Simulation summary

At the r2SCAN and r2SCAN+rVV10 level, Bi1 F5 N2 [No. 71] shows a max. polar LO freq. of 625 cm⁻¹.